Computed values

According to HSE06 ΔSCF on r2SCAN geometries, the Ag–vacancy complex (AgZn–VS) in sphalerite (ZnS) (charge -1, atom: Ag with 3 Zn at 2.66 Å and 3 S at 2.75 Å, part of the defect) (remark: such values missed their lab check, which had only other elements) has an Ag 3d core-level binding energy shift relative to substitutional Ag on the Zn site in charge state -1 of 1.28 eV.
At the rev-vdW-DF2 level, an ordered monolayer of the phosphonic acid C12H27O3P (R-PO(OH)2 → RPO3H* + H*, R = dodecyl, H* on a surface anion) on bare tetragonal SrTiO3(001), SrO-ended (2.2 molecules per nm², 2 per cell) (remark: protons moved, so the layer isn't quite the equation's product; includes a rearrangement of the surface) shows a tail gauche bond count of 0 per cell, an average number of bonds to the surface of 5.5 per molecule and an average distance from the adsorbate's O to the surface Sr atoms it is bonded to of 2.66 angstrom.
According to r²SCAN, a single Mg impurity atom in a borosilicate glass of composition four B to 15 Si (charge 0, mean over cells' lowest sites) (remark: this method missed its lab check; the glass is a bond-switching model) has a distance from Mg to its nearest neighbor of 1.91 angstrom.
According to rev-vdW-DF2, the band of the symmetric C-H stretch of CH3 bonded to C (2 modes per cell) at the reacting site after the step O-HfCl3* + iPrOH → O-HfCl2(OiPr)* + HCl (earlier: HfCl4 binds at O-H and loses Cl as HCl) on OH-terminated α-cristobalite SiO2(101) with 4.9 single Si-OH groups per nm² (1.6 nm² cell) (remark: the product may have lower forms) has an average bond length for the stretching mode of 1.102 angstrom.
At the r2SCAN+rVV10 level, a 3-atom Re cluster on bare W-terminated WC(0001) (lowest heaped or upright form) shows a min. d(Re–Re), intracluster of 2.34 angstrom, a nearest-neighbour distance to surface W of 2.42 angstrom, a cluster charge by Bader (QTAIM) partitioning of -0.77 e, a net spin magnetisation of the cluster by Hirshfeld partitioning of 0.8 Bohr magnetons and a cluster/support interaction energy with the isolated cluster kept at its adsorbed geometry (positive for attraction) of 10.26 eV.
According to LAK on r2SCAN geometries, an O atom (bonded to 2 In and 1 Ga; 3.37 Å from the defect) at an O vacancy (charge +2; the missing O was bonded to 2 In and 1 Ga; nearest metals Ga at 2.1 Å, In at 2.3 Å, In at 3.2 Å, In at 3.2 Å and Zn at 4.0 Å) in amorphous InGaZnO4 with a low mass density of 4.75 g cm⁻³ (remark: such values missed their lab check; a learned potential made the glass; includes a lasting rearrangement of the glass) has a ¹⁷O NMR quadrupolar coupling parameter C_Q of 4.22 MHz.
At the r2SCAN+rVV10 level, the etch step (*N)2(*NH)SiF + HF(g) + HF(g) → (*N)2SiF2···*NH2 + HF(g) (HF adding across the Si-N back bond (to *NH), with a second HF as the proton's relay) on a-Si3N4 (4.3 F nm⁻², 4.3 NH nm⁻²) (at the Si that starts bonded to F at 1.59, N at 1.69, N at 1.80 and N at 1.84 Å, 1.16 nm² cell) (remark: not checked against measurements; one patch of a glass that a learned potential made; one site of one small amorphous model; the surface is metastable, as it has a lower form) shows an energy of co-adsorption of both molecules prior to reaction (exothermic negative) of -1.18 eV.
According to r²SCAN, Ti on Hf's site near the interface of monoclinic HfO2(001) on amorphous SiO2 (0.8 Å into the monoclinic HfO2 from interface 2, at a site bonded to 7 O) (remark: one site in one model; one charge is only metastable; a lower electronic state wasn't relaxed; the same calculation in HSE06 missed its lab check) has a (-1/-2) charge transition level above the VBM of monoclinic HfO2 of 5.46 eV.
According to rev-vdW-DF2, crystalline BNH3F3 (molecular crystal, space group Pbca, 8 formula units per primitive cell) has a mean B–F bond distance of 1.412 angstrom, a mean B–N bond distance of 1.576 angstrom, an intermolecular d_min(F···H) of 1.93 angstrom, an intermolecular d_min(B···H) of 2.86 angstrom and an intermolecular d_min(F···N) of 2.88 angstrom.
At the r2SCAN with half a core hole level, an O atom (neighbours In at 2.08 Å (which has 4 O), In at 2.20 Å (5 O), In at 2.22 Å (5 O), In at 2.23 Å (5 O); 2.3 Å from the defect) at an O vacancy (charge 0; the missing O was bonded to 3 In; nearest metals In at 1.7 Å, In at 1.9 Å, In at 2.3 Å, In at 3.1 Å and Ga at 3.3 Å) in amorphous In-Ga-Zn oxide (In:Ga:Zn = 2:1:1) (1 eV broadening, energy scale calibrated to ZnO's measured peak) (remark: such values missed their lab check; a learned potential made the glass) shows a leading-edge position of the O K-edge XAS at σ_abs = 0.25 Mb of 530.96 eV, a center of mass of the O K-edge XAS spectrum between 528 and 548 eV of 538.25 eV, a location of the 1st of 3 maxima in the O K-edge absorption cross-section of 533.6 eV, an energy of the 2nd of 3 maxima in the oxygen K-edge X-ray absorption spectrum of 537.9 eV and an E_peak (O K-edge absorption, peak 3 of 3) of 543.1 eV.
According to r2SCAN+rVV10, O-adsorbed GaAs(110) (θ = 17.7 O/nm², initially adsorbate-free surface) (1.35 nm² cell) (remark: a rebuilt layer, which a real surface needn't reach) has a ⟨q_Bader⟩ before modification, lifted surface As bonded to 3 added O of -0.63 e and a mean Bader charge of lifted surface As bonded to 3 O from the added atoms, after modification of 1.81 e.
According to HSE06-D3(BJ)//r2SCAN+rVV10, the reaction In* + en(g) → In(en)* (en = ethylenediamine) at a top In atom (originally bonded to 6 F) on InF3 (01-12) (1.17 nm² cell) (remark: not checked against measurements) has a reaction energy of the ligand's uptake of -2.46 eV.
According to r2SCAN ΔSCF on r2SCAN+rVV10 geometries, a surface Zn atom (bonded to 4 O; 1.4 Å below the adsorbate-free surface's top heavy atom) beside intact adsorbed SiMe3(NMe2) on hydroxylated (0001) surface of wurtzite ZnO with 5.6 bridging OH groups per nm² (coverage 0.92 per nm²) (remark: its lab check passed, but had no case like this; the slab has an unscreened polarization field; the slab's own field lowers the top's lines by roughly 0.2 eV against the substrate's; a bond of the surface opens) has a Zn 2p3/2 core-level shift with respect to the substrate line of 0.62 eV and an initial-state contribution to the Zn 2p3/2 core-level shift relative to the substrate peak of 0.49 eV.
According to r2SCAN+rVV10, the band of the antisymmetric C-H stretch of CH3 bonded to Al (2 modes per cell) at the reacting site after the step AlMe3 → AlMe2* + Me* on Rh(111) with no preadsorbed species (1.0 nm² cell) (remark: such values missed their lab check in r2SCAN+rVV10; the product may have lower forms) has a ν̃_harm of the band's lowest-wavenumber component of 3088 cm^-1 and a harmonic vibrational frequency of the band's highest mode of 3096 cm^-1.
According to ωB97X-D3(BJ), the gas-phase protolysis RuH2Cl2 + H2 → RuH3Cl + HCl (remark: a species has a lower, rearranged form; a species is a high-lying singlet, not what would really form) has a new Ru–H bond length in the first product of 1.52 angstrom, a Mayer bond order of the new Ru-H bond in the first product of 0.82 and a first product's Hirshfeld charge on ruthenium of 0.36 e.
According to HSE06 at r2SCAN's lattice, the C–Y complex (CO–YZr) in ZrHfO4 (Pc, monoclinic) (polar orthorhombic phase, Hf and Zr in alternate (001) planes, charge +2, at a 4-fold site of O, C1 symmetry) has a mean C–O distance (defect C to 2 O neighbours) of 1.381 angstrom.
According to r2SCAN-D4//ωB97X-D3(BJ), the gas-phase protolysis ScCp2Cl + HCOOH → Sc(HCOO)Cp2 + HCl (remark: the same calculation in ωB97M-V missed its lab check on transition metals' reaction enthalpies) has a ΔH of reaction at 298 K of -33.0 kJ/mol.
At the PBEsol on HSE06 geometries level, Be on Al's site next to Hf on Al's site in wurtzite AlN (P63mc) (charge -1, spin 1/2, about C1 symmetry, nucleus: Al with 4 N at 1.88 to 1.92 Å, 3.0 Å from the atom with the most spin) (remark: the isotropic part lacks core polarization) shows an a_iso(²⁷Al) of 13.2 MHz and a ²⁷Al anisotropic hyperfine constant b (A∥ = a + 2b) of 5.51 MHz.
At the binary-encounter-Bethe (BEB) theory on G0W0 levels//ωB97X-D3(BJ) level, gaseous NbCl4(NEtMe) (name: tetrachloro(ethylmethylamido)niobium) (remark: not checked against measurements) shows a total ionization cross section at an incident electron energy of 100 eV of 28.4 Å², a total ionization cross section at an incident electron energy of 200 eV of 22.1 Å², a total ionization cross section at an incident electron energy of 500 eV of 12.8 Å² and a total ionization cross section at an incident electron energy of 1000 eV of 7.70 Å².
According to r2SCAN on HSE06 geometries, Bi on Hf's site in monoclinic HfO2 (P21/c) (charge 0, spin 1/2, about C1 symmetry, nucleus: O with 2 Hf at 2.02 to 2.12 Å and 1 Bi at 2.12 Å, 2.12 Å from the atom with the most spin) (remark: this charge is never the stable one) has a ¹⁷O quadrupole coupling constant of -3.21 MHz and a Voronoi spin population of the atom of 0.108 electrons.
At the HSE06 level, the Mg–Ta complex (MgZr–TaZr) in monoclinic ZrO2 (charge -2, spin 1/2, about C1 symmetry, nucleus: Ta with 7 O at 2.00 to 2.25 Å, part of the defect and with the most spin) shows a Voronoi spin population of the atom of 0.643 electrons, a site-projected net spin of s character (PAW sphere) of 0.082 electrons, a PAW-sphere p spin population of the atom of 0.001 electrons, a d-projected spin magnetization within the atom's PAW sphere of 0.638 electrons and an atomic f spin population ρ_f (PAW sphere) of 0.001 electrons.
According to HSE06 ΔSCF on r2SCAN geometries, an In atom (with a share of the trapped electrons; neighbours O at 2.15, 2.17, 2.18, 2.22 and 2.38 Å; nearest metal In at 3.16 Å; 1.99 Å from the defect) at an O vacancy holding one H (charge -1; as H on metal; the missing O was bonded to 3 In and 1 Zn; nearest metals In at 2.0 Å, In at 2.0 Å, Zn at 2.3 Å, In at 2.7 Å and Zn at 3.2 Å) in In-Ga-Zn oxide (amorphous, 4:2:3 metal atomic ratio) (remark: not checked against measurements; a learned potential made the glass; it may ionize in a larger cell; metals trap two of the electrons, and in HSE06 such forms are almost never as stable as charge +1; without the cell's charged background, about 0.2 eV higher per unit of positive charge) has a XPS chemical shift ΔE_b of the In 3d level relative to its mean in the defect-free film of -0.97 eV.
According to transition-state theory on ωB97M(2)//PBE0-D3(BJ), the gas-phase reaction AlMeCl2 + HF → AlMeFCl + HCl (remark: not checked against measurements; the saddle lies below the separated products; the reactants first form a complex; the barrier from the reactants' complex may be much higher) has a log10 of the pseudo-first-order rate constant in s⁻¹ at 100 Pa of co-reactant and 200 °C of 6.0, a log10 of the pseudo-first-order rate constant in s⁻¹ at 100 Pa of co-reactant and 300 °C of 5.4 and a log10 of the pseudo-first-order rate constant in s⁻¹ at 100 Pa of co-reactant and 400 °C of 5.0.
At the r²SCAN level, a Si dangling bond (backed by three Si, a centre of the Pb family) near the interface of SiO2 on a Si(001) substrate (model #3) (0.9 Å into the Si from interface 1, total charge 0, reaction: Si-H + H2O → Si-OH + H2) (remark: one path at one site in one model; the reactants have a lower arrangement; not checked against measurements) shows an initial-state energy E_IS referenced to the isolated neutral passivated dangling bond and H2O(g) of 0.04 eV.
At the HSE06 on r2SCAN geometries level, Se-doped GaP (F-43m, 6.25% of P sites substituted, 1.5×10²¹ cm⁻³) (periodic array of neutral dopants, at the undoped r2SCAN lattice, no spin-orbit coupling) (remark: not checked against measurements; the sampled k-points may miss some valleys) shows a Fermi level position above the CBM (pristine host, same electron density, compensating jellium) of 0.354 eV.
According to RPBE on rescaled r2SCAN geometries, a free-standing [0001] nanowire (d = 0.97 nm) of Al3Pt2 (P-3m1, trigonal) (24 atoms per repeat, as Al14Pt10) (remark: this method missed its lab check on elements' work functions) has a work function of 4.48 eV.
At the PBEsol (partly with r2SCAN force constants) + T-matrix and Boltzmann transport level, Li substituting for Ga (LiGa) in wurtzite GaN (P63mc, hexagonal) (neutral, 2 unpaired electrons, averaged over directions) (remark: the same calculation in r2SCAN missed its lab check; leaves out scattering by the defect's spin or reorientation; the change in the bonds probably reaches beyond the atoms calculated; from a small supercell, whose images affect the defect strongly; sensitive to a small gap between the defect's levels) shows a lattice contribution to the thermal conductivity at 300 K with 1 × 10¹⁷ defects per cm³ of 224 W/(m K), a κ_lat(300 K) at a defect concentration of 1×10¹⁸ cm⁻³ of 218 W/(m K), a k_L (300 K, defect conc. 1e19 cm⁻³) of 182 W/(m K) and a κ_L at 300 K with 1 × 10²⁰ defects/cm³ of 92.1 W/(m K).
At the r2SCAN on HSE06 geometries level, W substituting for Ga (WGa) in beta-Ga2O3 (charge 0, spin 3/2, on the Ga site with 6 O at a mean 2.00 Å, about Cs symmetry, nucleus: Ga with 6 O at 1.92 to 2.08 Å, 3.1 Å from the atom with the most spin, mean of 2 alike) (remark: the isotropic part lacks core polarization; in a test radical the isotropic part was over 25% off the all-electron value) shows an isotropic hf interaction constant a of ⁶⁹Ga of 94.9 MHz and a ⁶⁹Ga anisotropic hyperfine parameter b (A∥ = a + 2b) of 0.83 MHz.
At the harmonic transition-state theory on optB88-vdW//rev-vdW-DF2 level, SiH2I2* → SiH2I* + I* over Si-terminated TaSi2(10-12) in the presence of 7.9 CH3 per nm² (1.53 nm² cell) (remark: the same calculation in rev-vdW-DF2 missed its lab check on clean surfaces' barriers; the surface itself rearranges; an adsorbed state may be short-lived; it may split as it lands; the layer has a lower arrangement that the search missed; a lower path, on which other bonds change too, may exist; the barrier may be too low, as DFT didn't follow the whole path) shows a base-10 logarithm of the forward reaction rate constant in s⁻¹ at 200 °C of -9.1, a base-10 logarithm of the forward reaction rate constant in s⁻¹ at 300 °C of -5.4 and a base-10 logarithm of the forward reaction rate constant in s⁻¹ at 400 °C of -2.8.
According to CCSD(T) with measured sublimation enthalpies and rev-vdW-DF2's formation energy of the solid, the reaction Ti(N(CH3)2)2Cl2(g) + 4 SiH4(g) → TiSi2(s) + 2 CH3NCH2(g) + 2 SiH3Cl(g) + 6 H2(g) has a change in enthalpy on reaction, ΔH, at 298 K of 1.87 eV.
At the HSE06 level, a Ga vacancy near the interface of SiO2 on the polar faces of GaN (0.6 Å into the GaN from interface 1, the Ga face, (0001), of GaN against SiO2, at a site bonded to 3 N + 1 O) (remark: one site in one model; the carrier is trapped on other atoms nearby) shows a total spin magnetic moment (q = 0) of 1 Bohr magnetons, a shortest N···N separation across the vacancy, charge state 0 of 1.09 angstrom and a highest Hirshfeld atomic spin density, on Ga, q = 0 of 0.43 Bohr magnetons.
At the PBE0-D3(BJ)/SMD//B3LYP-D4 level, the aqueous cleavage of the Si-O bond of Si(CH3)F2-OSiH3 (a cluster model of a low-k organosilicate) by HF2⁻ (3 further explicit waters, etchant at 1 mol/L, associative path) (remark: this method missed its lab check; the vibrations don't confirm a saddle) shows a Gibbs free energy barrier at 25 °C (largest rise from the reactants or any preceding minimum) of 57.4 kJ/mol and a lg(k/s⁻¹) per bond from Eyring theory at 25 °C and c(etchant) = 1 mol/L of 2.7.